Relaxed structures from a DFT study of interstitial H in amorphous In-Si oxide (In:Si = 5:1)

They can include metastable forms and reference structures, such as a clean host or a free molecule. Learned potentials proposed many of the starting structures, and made any amorphous part.

A periodic cell (HIn50O95Si10, charge -1), relaxed in r2SCAN:
156
Lattice="12.8257 0 0 0 12.8257 0 0 0 12.8257" pbc="T T T"
O 5.125 0.637 0.004
Si 4.232 1.935 0.19
In 9.978 5.647 0.184
O 8.028 6.405 0.206
O 4.568 7.85 0.205
O 12.483 3.66 0.277
In 3.292 9.656 0.311
In 6.546 4.921 0.443
In 12.515 7.978 0.516
In 10.293 12.371 0.517
In 6.894 11.141 0.74
O 10.737 1.511 0.782
O 2.784 1.617 0.86
O 4.951 3.144 1.105
O 10.489 7.639 1.197
O 2.411 11.377 1.157
O 0.439 6.101 1.255
O 2.943 4.949 1.471
In 8.213 8.057 1.596
O 0.506 0.607 1.841
O 10.376 4.594 2.08
O 0.075 9.224 2.118
In 11.794 2.499 2.211
Si 4.098 4.092 2.182
O 7.633 4.335 2.15
In 0.203 11.362 2.169
O 8.309 10.094 2.274
O 5.653 11.251 2.309
O 3.319 9.163 2.389
O 10.955 11.668 2.36
O 6.394 8.159 2.612
O 5.193 5.245 2.661
In 2 1.643 2.885
O 0.718 3.347 2.9
Si 9.007 4.917 2.871
In 4.538 7.477 2.852
In 1.36 5.308 3.011
O 8.907 6.554 3.025
In 3.68 11.255 2.985
In 10.877 7.388 3.334
O 3.616 3.126 3.388
In 1.509 8.723 3.525
O 2.709 6.859 3.591
In 9.637 10.931 3.73
In 6.606 9.955 3.757
O 1.554 10.992 3.771
O 10.681 2.017 3.86
O 12.796 6.856 3.871
O 3.446 0.313 3.958
In 6.599 4.601 4.12
O 8.706 4.353 4.361
O 10.36 9.08 4.398
O 4.713 10.303 4.655
O 7.776 11.419 4.657
O 1.101 1.308 4.787
In 4.396 1.809 5.097
O 4.955 7.366 5.104
O 1.619 4.971 5.156
O 7.494 8.432 5.26
Si 10.992 2.387 5.37
O 10.536 6.418 5.432
In 1.624 12.27 5.42
O 5.693 3.378 5.452
O 12.027 3.66 5.508
O 1.927 8.744 5.518
O 10.171 11.831 5.613
In 12.511 5.781 5.736
O 6.915 5.85 5.825
In 2.874 6.789 5.777
In 1.2 3.051 5.874
Si 6.392 7.419 5.876
O 11.658 1.101 6.171
O 9.694 2.884 6.231
In 9.568 8.342 6.174
O 5.394 0.499 6.35
In 9.179 5.037 6.34
O 12.746 11.417 6.322
In 4.722 11.342 6.358
Si 11.424 12.351 6.479
O 3.043 2.421 6.575
In 8.22 11.795 6.604
O 2.769 11.504 6.964
O 0.981 6.781 7.061
In 0.685 9.042 7.08
In 5.598 4.354 7.312
O 3.71 5.589 7.335
H 3.436 8.264 7.411
O 8.847 9.891 7.427
O 6.322 7.763 7.494
O 11.478 8.715 7.474
O 6.35 11.185 7.631
O 9.207 6.832 7.706
O 7.824 4.202 7.767
O 8.122 0.591 7.935
O 0.64 3.754 7.918
O 10.927 12.227 8.04
In 9.069 2.435 8.127
O 11.114 4.898 8.148
In 6.012 0.648 8.363
In 3.031 1.922 8.546
O 11.197 2.272 8.625
In 4.443 7.386 8.626
O 1.227 0.635 8.716
O 5.221 2.699 8.672
Si 12.034 3.676 8.739
In 1.827 5.512 8.653
In 7.057 9.55 8.704
In 10.527 10.243 8.772
In 11.139 6.916 8.85
O 1.491 9.668 8.906
In 7.699 6.209 9.027
In 2.242 11.636 9.049
O 4.009 0.132 9.146
O 5.699 5.568 9.147
In 12.12 0.467 9.535
O 2.783 3.786 9.573
O 0.236 6.67 9.595
O 5.144 9.113 9.696
O 8.662 10.798 9.919
O 10.451 8.486 10.004
O 8.602 2.343 10.148
O 2.965 6.826 10.086
O 12.093 11.168 10.114
O 7.543 8.021 10.185
O 6.482 0.003 10.275
O 12.399 3.682 10.338
O 8.851 5.117 10.314
In 5.015 3.943 10.439
In 1.318 8.229 10.406
In 8.496 0.028 10.633
O 10.542 0.543 10.995
Si 8.466 3.716 11.017
In 1.599 3.112 11.18
O 2.612 11.698 11.178
In 4.683 12.275 11.158
In 9.041 9.195 11.285
O 0.505 1.375 11.425
O 3.782 2.549 11.562
O 6.938 3.684 11.594
In 5.87 8.559 11.57
O 12.613 9.136 11.626
Si 11.969 10.612 11.63
In 11.268 2.409 11.82
O 1.513 5.065 11.91
O 4.927 5.32 12.02
O 11.784 6.085 12.079
O 9.58 3.687 12.218
O 10.454 10.477 12.226
O 5.136 10.527 12.28
In 3.18 6.342 12.361
O 1.931 8.095 12.47
In 1.55 0.046 12.723
O 7.548 9.229 12.694
O 12.611 11.614 12.74
O 8.3 12.371 12.713
Si 0.125 5.166 12.775

A periodic cell (HIn50O95Si10, charge -1), relaxed in HSE06:
156
Lattice="12.8257 0 0 0 12.8257 0 0 0 12.8257" pbc="T T T"
O 4.585 7.872 0.07
Si 4.232 1.959 0.203
In 9.991 5.639 0.167
O 8.046 6.37 0.231
O 12.418 3.711 0.289
In 3.353 9.615 0.327
In 6.551 4.9 0.426
In 12.519 7.983 0.53
In 10.331 12.375 0.543
In 6.928 11.117 0.742
O 10.795 1.506 0.803
O 2.801 1.607 0.872
O 4.946 3.16 1.133
O 2.486 11.325 1.127
O 0.443 6.111 1.241
O 10.508 7.615 1.215
O 2.941 4.959 1.495
In 8.194 8.038 1.584
O 0.587 0.501 1.829
O 10.32 4.577 2.079
O 0.114 9.201 2.136
In 11.663 2.68 2.217
Si 4.079 4.092 2.21
O 7.587 4.344 2.161
In 0.217 11.322 2.174
O 8.313 10.056 2.274
O 5.675 11.239 2.292
O 3.369 9.125 2.402
O 10.966 11.623 2.363
O 6.373 8.153 2.597
O 5.155 5.232 2.743
In 1.949 1.648 2.877
O 0.669 3.351 2.858
Si 8.955 4.93 2.871
In 1.349 5.302 3
O 8.902 6.559 3.018
In 4.548 7.454 2.962
In 3.705 11.262 2.964
In 10.865 7.387 3.34
O 3.58 3.106 3.391
In 1.558 8.735 3.535
O 2.69 6.852 3.621
In 6.608 9.948 3.744
In 9.643 10.906 3.727
O 1.592 10.967 3.76
O 10.633 2.073 3.865
O 12.76 6.799 3.856
O 3.431 0.301 3.959
In 6.57 4.553 4.145
O 8.668 4.37 4.361
O 10.347 9.062 4.408
O 4.733 10.329 4.645
O 7.793 11.389 4.641
O 1.122 1.321 4.801
In 4.35 1.802 5.105
O 1.606 4.945 5.141
O 4.937 7.375 5.137
O 7.487 8.409 5.263
Si 10.969 2.421 5.372
O 10.521 6.412 5.45
In 1.636 12.264 5.392
O 5.657 3.36 5.477
O 12.028 3.669 5.503
O 1.898 8.695 5.535
O 10.165 11.845 5.599
In 12.497 5.766 5.711
O 6.88 5.836 5.825
In 2.84 6.742 5.789
In 1.187 3.047 5.9
Si 6.385 7.409 5.884
O 11.62 1.13 6.156
O 9.697 2.943 6.247
In 9.565 8.336 6.182
In 9.143 5.06 6.341
In 4.722 11.362 6.346
O 12.744 11.471 6.265
O 5.367 0.511 6.354
Si 11.422 12.374 6.452
O 3.022 2.416 6.595
In 8.224 11.804 6.578
O 2.778 11.529 6.958
O 0.959 6.732 7.054
In 0.711 8.958 7.132
In 5.59 4.35 7.327
O 3.7 5.575 7.341
H 3.378 8.221 7.436
O 8.859 9.901 7.414
O 6.313 7.757 7.493
O 11.493 8.714 7.479
O 6.364 11.185 7.592
O 9.196 6.836 7.712
O 8.102 0.634 7.843
O 7.816 4.215 7.771
O 0.617 3.772 7.925
O 10.953 12.227 8.02
In 9.064 2.447 8.123
O 11.102 4.913 8.216
In 6.026 0.66 8.349
In 3.042 1.915 8.552
O 11.192 2.28 8.636
In 4.436 7.381 8.621
O 5.226 2.709 8.685
In 1.818 5.504 8.667
In 7.06 9.551 8.656
O 1.233 0.635 8.758
Si 12.025 3.683 8.764
In 10.537 10.255 8.753
In 11.144 6.931 8.855
O 1.506 9.673 8.92
In 7.695 6.213 9.035
In 2.265 11.648 9.044
O 4.034 0.147 9.138
O 5.698 5.572 9.153
In 12.117 0.464 9.529
O 2.769 3.767 9.57
O 0.251 6.71 9.577
O 5.157 9.121 9.641
O 8.683 10.828 9.903
O 10.449 8.505 9.986
O 8.597 2.342 10.135
O 2.962 6.816 10.08
O 12.08 11.165 10.115
O 7.556 8.054 10.15
O 6.51 0.012 10.253
O 8.816 5.12 10.333
O 12.412 3.666 10.354
In 5.022 3.938 10.444
In 1.328 8.239 10.423
In 8.505 0.026 10.678
O 10.551 0.559 10.993
Si 8.467 3.704 11.016
In 1.613 3.101 11.184
O 2.646 11.754 11.156
In 4.709 12.31 11.161
In 9.05 9.233 11.255
O 0.524 1.385 11.468
In 5.894 8.624 11.509
O 3.778 2.585 11.583
O 6.943 3.663 11.6
O 12.61 9.129 11.638
Si 11.969 10.607 11.629
In 11.299 2.394 11.832
O 1.517 5.047 11.921
O 4.922 5.289 12.037
O 11.784 6.107 12.07
O 9.597 3.677 12.2
O 10.457 10.489 12.226
In 3.192 6.348 12.324
O 5.188 10.559 12.257
O 1.945 8.092 12.464
In 1.578 0.019 12.738
O 7.576 9.215 12.673
O 12.629 11.593 12.736
O 8.334 12.363 12.744
O 5.149 0.686 12.806
Si 0.122 5.185 12.761

A periodic cell (HIn50O95Si10, charge +1), relaxed in r2SCAN:
156
Lattice="12.8257 0 0 0 12.8257 0 0 0 12.8257" pbc="T T T"
O 5.094 0.612 0.044
Si 4.217 1.926 0.194
In 9.959 5.63 0.16
O 8.012 6.398 0.215
O 12.448 3.68 0.267
O 4.553 7.806 0.299
In 3.257 9.673 0.294
In 6.541 4.908 0.454
In 12.472 7.98 0.467
In 10.3 12.35 0.534
O 10.783 1.479 0.773
In 6.889 11.138 0.792
O 2.758 1.646 0.852
O 4.946 3.148 1.091
O 0.417 6.112 1.222
O 10.472 7.632 1.173
O 2.399 11.379 1.167
O 2.932 4.938 1.445
In 8.203 8.045 1.611
O 0.52 0.556 1.837
O 10.367 4.59 2.112
O 0.026 9.209 2.093
In 11.683 2.618 2.196
Si 4.084 4.08 2.169
O 7.625 4.388 2.202
In 0.177 11.345 2.179
O 8.259 10.081 2.3
O 3.296 9.166 2.38
O 5.63 11.205 2.362
O 10.929 11.627 2.371
O 5.163 5.242 2.653
In 4.51 7.448 2.679
O 6.394 8.1 2.654
In 1.947 1.658 2.866
O 0.66 3.359 2.892
Si 9.009 4.95 2.917
In 1.329 5.296 2.953
O 8.945 6.588 3.048
In 3.65 11.263 2.972
In 10.9 7.455 3.308
O 3.583 3.118 3.373
In 1.496 8.687 3.45
O 2.677 6.853 3.523
In 9.58 10.935 3.734
In 6.547 9.89 3.798
O 1.521 10.912 3.805
O 10.663 2.003 3.853
O 0.008 6.945 3.876
O 3.418 0.289 4.004
In 6.585 4.691 4.144
O 8.689 4.423 4.423
O 10.316 9.089 4.409
O 4.586 10.248 4.718
O 7.71 11.365 4.707
O 1.096 1.322 4.781
In 4.366 1.852 5.082
O 1.609 4.95 5.13
O 4.879 7.321 5.056
O 7.419 8.378 5.286
Si 10.996 2.345 5.361
O 5.674 3.417 5.432
O 10.562 6.43 5.441
In 1.627 12.29 5.402
O 12.007 3.649 5.519
H 2.951 9.455 5.457
O 2.191 8.833 5.555
O 10.159 11.796 5.615
In 12.518 5.799 5.707
In 2.878 6.646 5.656
In 1.168 3.038 5.897
Si 6.273 7.415 5.903
O 6.809 5.846 5.959
O 11.684 1.049 6.138
O 9.7 2.819 6.234
In 9.503 8.329 6.157
O 12.76 11.354 6.316
In 4.772 11.472 6.299
O 5.416 0.6 6.366
In 9.315 4.989 6.391
Si 11.427 12.305 6.467
O 3.039 2.487 6.576
In 8.224 11.779 6.629
O 0.989 6.95 6.892
O 2.792 11.477 6.915
In 0.641 9.132 7.063
In 5.881 4.238 7.327
O 8.796 9.862 7.439
O 3.605 5.925 7.461
O 6.077 7.912 7.462
O 11.457 8.75 7.466
O 9.188 6.829 7.701
O 6.319 11.225 7.66
O 7.972 4.167 7.827
O 0.636 3.865 7.897
O 8.146 0.554 7.979
O 10.936 12.212 8.028
In 9.152 2.356 8.157
O 11.086 4.915 8.153
In 6.04 0.623 8.404
In 3.068 1.93 8.532
O 11.267 2.275 8.596
In 1.817 5.569 8.649
O 1.255 0.632 8.673
O 5.277 2.686 8.679
Si 12.044 3.711 8.739
In 6.996 9.563 8.716
In 11.146 6.957 8.82
In 4.574 7.242 8.831
O 1.64 9.63 8.827
In 10.479 10.247 8.778
In 2.286 11.643 9.025
O 4.024 0.139 9.146
O 5.807 5.488 9.108
In 7.811 6.173 9.118
In 12.155 0.449 9.519
O 2.811 3.805 9.544
O 0.266 6.747 9.503
O 5.069 9.063 9.757
O 8.622 10.784 9.924
O 10.409 8.474 9.995
O 2.964 6.841 10.12
O 12.123 11.145 10.075
O 8.627 2.323 10.17
O 7.489 8.008 10.177
O 12.409 3.71 10.331
O 6.479 12.82 10.325
O 8.912 5.097 10.425
In 1.346 8.279 10.395
In 5.041 3.9 10.453
In 8.498 0.01 10.667
O 10.56 0.526 10.962
In 1.617 3.115 11.146
Si 8.486 3.67 11.073
O 2.613 11.676 11.174
In 4.676 12.264 11.187
In 9.018 9.192 11.292
O 0.519 1.379 11.395
O 3.791 2.528 11.549
O 6.945 3.657 11.617
In 5.855 8.541 11.642
O 12.61 9.13 11.583
Si 11.971 10.614 11.6
In 11.288 2.378 11.81
O 1.499 5.068 11.883
O 4.949 5.352 11.97
O 11.764 6.097 12.042
O 10.453 10.478 12.188
O 9.581 3.627 12.288
O 5.122 10.502 12.316
In 3.165 6.32 12.37
O 1.939 8.105 12.454
In 1.531 0.047 12.729
Si 0.102 5.173 12.736
O 7.54 9.22 12.711
O 12.609 11.6 12.723
O 8.301 12.347 12.743

A periodic cell (HIn50O95Si10, charge +1), relaxed in HSE06:
156
Lattice="12.8257 0 0 0 12.8257 0 0 0 12.8257" pbc="T T T"
O 5.123 0.668 0.019
Si 4.221 1.956 0.208
In 9.972 5.616 0.153
O 8.03 6.361 0.236
O 4.572 7.83 0.207
O 12.403 3.716 0.276
In 3.313 9.63 0.32
In 6.552 4.884 0.431
In 12.468 7.981 0.475
In 10.317 12.355 0.561
O 10.826 1.475 0.785
In 6.915 11.112 0.795
O 2.78 1.632 0.87
O 4.942 3.173 1.119
O 2.462 11.339 1.141
O 0.425 6.122 1.21
O 10.484 7.612 1.19
O 2.94 4.961 1.479
In 8.181 8.026 1.6
O 0.585 0.491 1.835
O 10.314 4.588 2.105
O 0.055 9.205 2.087
In 11.626 2.7 2.194
Si 4.074 4.088 2.205
O 7.582 4.389 2.212
In 0.187 11.322 2.17
O 8.266 10.05 2.295
O 5.647 11.203 2.348
O 3.328 9.133 2.399
O 10.938 11.604 2.377
O 6.368 8.117 2.631
O 5.13 5.237 2.749
In 4.514 7.431 2.814
In 1.924 1.665 2.865
O 0.638 3.364 2.858
Si 8.963 4.961 2.914
In 1.318 5.298 2.946
O 8.923 6.591 3.041
In 3.67 11.263 2.959
In 10.875 7.441 3.311
O 3.565 3.101 3.383
In 1.509 8.696 3.443
O 2.642 6.863 3.564
In 9.591 10.904 3.729
O 10.66 2.031 3.849
O 12.802 6.917 3.846
In 6.549 9.893 3.787
O 1.537 10.905 3.786
O 3.413 0.273 4.003
In 6.569 4.621 4.167
O 8.667 4.437 4.423
O 10.296 9.061 4.417
O 4.609 10.271 4.706
O 7.735 11.335 4.691
O 1.133 1.337 4.801
In 4.336 1.829 5.094
O 1.595 4.947 5.124
O 4.84 7.343 5.087
O 7.4 8.343 5.285
Si 11.004 2.352 5.356
O 10.552 6.418 5.447
In 1.63 12.282 5.375
O 5.689 3.349 5.456
O 12.02 3.645 5.521
H 2.897 9.476 5.489
O 2.148 8.852 5.565
O 10.162 11.783 5.61
In 12.507 5.798 5.675
In 2.819 6.659 5.681
In 1.175 3.049 5.915
Si 6.251 7.394 5.91
O 6.741 5.815 5.951
O 11.675 1.044 6.115
O 9.72 2.835 6.234
In 9.477 8.319 6.16
O 12.764 11.363 6.287
In 4.759 11.466 6.301
O 5.383 0.586 6.376
In 9.334 4.981 6.393
Si 11.431 12.301 6.451
O 3.036 2.495 6.591
In 8.224 11.772 6.605
O 0.931 6.965 6.863
O 2.788 11.493 6.91
In 0.626 9.123 7.09
In 5.944 4.18 7.335
O 8.79 9.862 7.433
O 3.525 5.996 7.488
O 6.081 7.885 7.467
O 11.446 8.766 7.473
O 6.324 11.212 7.633
O 9.181 6.825 7.695
O 8.002 4.158 7.813
O 8.127 0.577 7.892
O 0.627 3.893 7.902
O 10.96 12.209 8.015
In 9.168 2.338 8.144
O 11.085 4.932 8.189
In 6.051 0.61 8.393
In 3.08 1.925 8.532
O 11.274 2.285 8.595
O 1.259 0.636 8.708
O 5.294 2.68 8.693
In 1.802 5.572 8.68
In 6.99 9.553 8.681
Si 12.043 3.722 8.75
In 11.154 6.979 8.811
In 4.57 7.229 8.835
O 1.625 9.652 8.841
In 10.474 10.258 8.77
In 2.302 11.66 9.025
O 4.041 0.152 9.138
O 5.808 5.474 9.083
In 7.803 6.19 9.11
In 12.156 0.448 9.518
O 2.805 3.788 9.54
O 0.276 6.786 9.487
O 5.077 9.056 9.719
O 8.645 10.81 9.916
O 10.401 8.485 9.982
O 8.613 2.317 10.145
O 2.965 6.843 10.134
O 12.102 11.149 10.084
O 7.496 8.033 10.152
O 12.421 3.703 10.336
O 6.502 12.809 10.306
O 8.866 5.095 10.416
In 1.354 8.295 10.408
In 5.045 3.895 10.452
In 8.505 0.01 10.707
O 10.563 0.553 10.949
In 1.629 3.111 11.146
Si 8.483 3.658 11.053
O 2.642 11.741 11.154
In 4.697 12.296 11.197
In 9.027 9.223 11.271
O 0.536 1.392 11.43
O 3.783 2.57 11.576
O 6.949 3.633 11.614
In 5.867 8.591 11.601
O 12.606 9.131 11.595
Si 11.969 10.615 11.606
In 11.314 2.37 11.819
O 1.508 5.053 11.899
O 4.949 5.326 11.979
O 11.766 6.109 12.041
O 9.596 3.623 12.249
O 10.456 10.491 12.199
O 5.159 10.53 12.3
In 3.182 6.333 12.352
O 1.951 8.111 12.448
In 1.562 0.028 12.736
Si 0.104 5.185 12.73
O 7.562 9.205 12.692
O 12.625 11.593 12.722
O 8.323 12.34 12.768

A periodic cell (HIn50O95Si10, charge +1), relaxed in r2SCAN:
156
Lattice="12.8257 0 0 0 12.8257 0 0 0 12.8257" pbc="T T T"
O 5.139 0.621 0.024
Si 4.251 1.93 0.202
In 9.975 5.593 0.159
O 8.048 6.43 0.196
O 12.457 3.668 0.302
In 3.277 9.687 0.334
In 6.56 4.94 0.436
O 4.616 7.794 0.394
In 12.519 7.98 0.523
In 10.308 12.345 0.499
In 6.869 11.196 0.707
O 10.776 1.468 0.781
O 2.806 1.612 0.876
O 4.969 3.163 1.094
O 0.458 6.113 1.227
O 10.503 7.66 1.206
O 2.395 11.398 1.185
O 2.959 4.946 1.453
In 8.369 8.126 1.505
O 0.52 0.611 1.872
O 10.351 4.728 2.126
O 0.098 9.224 2.122
In 11.867 2.397 2.213
Si 4.111 4.094 2.18
O 7.612 4.398 2.185
In 0.207 11.357 2.169
O 8.26 10.096 2.305
O 5.616 11.167 2.266
O 10.955 11.637 2.349
O 3.332 9.192 2.416
O 5.179 5.27 2.673
In 4.465 7.443 2.71
O 6.486 8.012 2.698
In 2.044 1.64 2.902
O 0.744 3.329 2.916
Si 8.971 5.012 2.903
In 1.326 5.296 2.98
In 3.661 11.267 3.009
O 8.836 6.655 3.055
In 10.875 7.375 3.34
O 3.652 3.133 3.397
O 2.641 6.867 3.511
H 6.949 7.633 3.474
In 1.511 8.745 3.555
In 9.649 10.942 3.739
O 10.708 2 3.845
In 6.601 10.056 3.78
O 1.542 10.992 3.799
O 12.791 6.855 3.871
O 3.474 0.315 3.972
In 6.571 4.611 4.153
O 8.673 4.461 4.409
O 10.302 9.063 4.391
O 4.728 10.324 4.672
O 7.794 11.463 4.678
O 1.149 1.318 4.813
O 4.859 7.342 4.995
In 4.399 1.812 5.121
O 1.628 4.972 5.152
O 7.385 8.333 5.192
Si 11.014 2.347 5.359
O 10.533 6.422 5.433
In 1.612 12.27 5.446
O 5.76 3.321 5.47
O 12.029 3.639 5.53
O 2.004 8.753 5.564
O 10.182 11.778 5.641
In 12.5 5.768 5.714
In 2.798 6.759 5.681
In 1.208 3.057 5.899
O 6.738 5.839 5.95
Si 6.225 7.417 5.884
O 11.687 1.055 6.151
O 9.701 2.821 6.213
In 9.516 8.315 6.157
O 5.398 0.52 6.389
In 9.309 4.982 6.389
In 4.724 11.376 6.369
O 12.758 11.37 6.359
Si 11.434 12.315 6.495
O 3.082 2.514 6.594
In 8.231 11.781 6.638
O 0.87 6.822 7.047
In 0.644 9.077 7.049
O 2.777 11.518 6.973
In 5.869 4.234 7.333
O 3.582 5.973 7.447
O 6.044 7.951 7.423
O 8.788 9.844 7.416
O 11.447 8.739 7.459
O 9.19 6.819 7.701
O 6.332 11.196 7.663
O 7.969 4.165 7.82
O 0.651 3.797 7.931
O 8.144 0.548 7.994
In 9.146 2.357 8.142
O 11.104 4.903 8.147
O 10.922 12.222 8.052
In 6.024 0.611 8.404
In 3.054 1.924 8.54
O 11.244 2.265 8.611
O 1.242 0.635 8.707
O 5.282 2.68 8.691
Si 12.044 3.689 8.746
In 1.794 5.567 8.659
In 7.003 9.544 8.715
In 11.199 6.949 8.809
In 4.56 7.242 8.823
O 1.613 9.612 8.847
In 10.501 10.235 8.758
O 5.81 5.496 9.097
In 7.826 6.154 9.122
In 2.245 11.629 9.055
O 4.006 0.138 9.168
In 12.145 0.448 9.541
O 2.826 3.81 9.552
O 0.258 6.702 9.63
O 5.082 9.039 9.768
O 8.646 10.783 9.895
O 10.438 8.469 9.985
O 2.977 6.83 10.144
O 12.132 11.135 10.092
O 8.605 2.307 10.16
O 7.502 7.996 10.176
O 12.397 3.694 10.346
O 6.479 12.771 10.31
O 8.92 5.069 10.423
In 1.36 8.266 10.42
In 5.028 3.914 10.451
In 8.506 0.018 10.617
O 10.562 0.526 10.981
In 1.618 3.121 11.143
Si 8.477 3.648 11.071
O 2.603 11.678 11.194
In 4.662 12.27 11.174
In 9.03 9.194 11.25
O 0.527 1.387 11.424
O 3.798 2.54 11.57
O 6.936 3.661 11.614
O 12.644 9.129 11.635
Si 11.986 10.601 11.617
In 5.853 8.512 11.651
In 11.291 2.388 11.832
O 1.511 5.056 11.906
O 4.974 5.395 11.954
O 11.77 6.085 12.08
O 10.462 10.456 12.196
O 9.562 3.599 12.294
O 5.111 10.489 12.287
In 3.178 6.318 12.405
O 1.999 8.116 12.475
In 1.548 0.058 12.731
O 7.548 9.251 12.686
O 12.609 11.616 12.732
O 8.315 12.361 12.7
Si 0.115 5.161 12.763

A periodic cell (HIn50O95Si10, charge +1), relaxed in HSE06:
156
Lattice="12.8257 0 0 0 12.8257 0 0 0 12.8257" pbc="T T T"
Si 4.245 1.962 0.2
In 9.971 5.545 0.165
O 8.063 6.393 0.212
O 12.416 3.7 0.31
In 3.309 9.682 0.346
In 6.566 4.915 0.408
O 4.636 7.793 0.381
In 10.318 12.333 0.531
In 12.479 7.989 0.555
In 6.908 11.154 0.722
O 10.811 1.446 0.779
O 2.821 1.6 0.885
O 4.957 3.191 1.101
O 0.467 6.14 1.202
O 2.426 11.396 1.171
O 10.495 7.66 1.252
O 2.965 4.978 1.462
In 8.361 8.099 1.506
O 0.548 0.603 1.89
O 10.293 4.732 2.124
O 0.148 9.239 2.117
In 11.905 2.363 2.21
Si 4.102 4.116 2.193
O 7.562 4.395 2.189
In 0.225 11.361 2.165
O 8.263 10.069 2.303
O 5.645 11.186 2.262
O 3.376 9.21 2.421
O 10.967 11.614 2.366
O 5.154 5.285 2.721
In 4.46 7.438 2.724
O 6.473 8.026 2.715
In 2.066 1.653 2.907
O 0.762 3.334 2.884
Si 8.918 5.01 2.9
In 1.312 5.311 2.962
In 3.691 11.302 2.991
O 8.794 6.649 3.064
O 3.653 3.145 3.4
In 10.831 7.332 3.367
O 2.614 6.899 3.503
H 6.936 7.648 3.488
In 1.554 8.793 3.544
In 9.658 10.902 3.742
O 10.738 2.017 3.836
O 12.741 6.79 3.84
In 6.594 10.058 3.775
O 1.573 11.02 3.785
O 3.504 0.342 3.941
In 6.538 4.593 4.165
O 8.631 4.467 4.41
O 10.273 9.027 4.407
O 4.738 10.37 4.665
O 7.815 11.422 4.673
O 1.203 1.334 4.834
O 4.825 7.364 5.007
In 4.394 1.802 5.134
O 1.633 4.983 5.138
O 7.364 8.302 5.203
Si 11.039 2.346 5.351
O 10.519 6.404 5.449
In 1.605 12.27 5.444
O 5.771 3.286 5.478
O 12.061 3.628 5.534
O 1.947 8.744 5.561
O 10.18 11.762 5.64
In 12.492 5.756 5.686
In 2.766 6.774 5.671
In 1.238 3.078 5.909
Si 6.192 7.404 5.89
O 6.669 5.819 5.953
O 11.687 1.039 6.13
O 9.734 2.83 6.204
In 9.485 8.302 6.171
O 12.756 11.37 6.328
O 5.377 0.515 6.408
In 9.318 4.967 6.383
In 4.718 11.382 6.376
Si 11.434 12.304 6.481
O 3.092 2.517 6.609
In 8.227 11.763 6.626
O 0.801 6.819 7.037
O 2.779 11.546 6.973
In 0.627 9.049 7.073
In 5.936 4.176 7.338
O 6.027 7.941 7.427
O 8.779 9.839 7.424
O 3.498 6.055 7.462
O 11.433 8.749 7.469
O 9.176 6.808 7.699
O 6.33 11.177 7.651
O 8.001 4.143 7.8
O 8.129 0.56 7.918
O 0.643 3.825 7.933
O 10.947 12.209 8.043
In 9.165 2.332 8.123
O 11.099 4.915 8.18
In 6.038 0.602 8.404
In 3.067 1.918 8.543
O 11.252 2.27 8.602
O 1.248 0.631 8.745
O 5.299 2.674 8.703
In 1.77 5.587 8.66
In 6.99 9.529 8.7
Si 12.043 3.697 8.75
In 11.206 6.962 8.801
In 4.552 7.226 8.827
In 10.497 10.238 8.761
O 1.599 9.628 8.856
O 5.812 5.482 9.064
In 7.819 6.165 9.12
In 2.262 11.639 9.06
O 4.023 0.15 9.172
In 12.143 0.443 9.536
O 2.819 3.799 9.536
O 0.262 6.741 9.627
O 5.092 9.011 9.769
O 8.669 10.8 9.898
O 10.436 8.473 9.98
O 8.58 2.286 10.128
O 2.973 6.826 10.149
O 12.116 11.133 10.111
O 7.509 8.011 10.162
O 12.4 3.684 10.346
O 6.502 12.747 10.295
In 5.019 3.916 10.442
O 8.87 5.049 10.41
In 1.368 8.282 10.433
In 8.514 0.014 10.655
O 10.566 0.551 10.959
Si 8.461 3.621 11.046
In 1.617 3.135 11.128
In 9.038 9.211 11.235
O 2.633 11.716 11.184
In 4.686 12.288 11.185
O 0.546 1.408 11.455
O 3.777 2.588 11.585
O 6.926 3.631 11.605
In 5.857 8.529 11.647
Si 11.988 10.6 11.633
O 12.649 9.129 11.671
In 11.308 2.381 11.839
O 1.503 5.055 11.912
O 4.979 5.389 11.944
O 11.743 6.093 12.094
O 10.468 10.457 12.215
O 9.561 3.572 12.253
O 5.135 10.5 12.29
In 3.186 6.328 12.385
O 2.049 8.145 12.447
In 1.569 0.058 12.729
O 7.568 9.225 12.677
O 12.62 11.62 12.739
O 8.334 12.343 12.723
O 5.151 0.676 12.814
Si 0.103 5.176 12.755
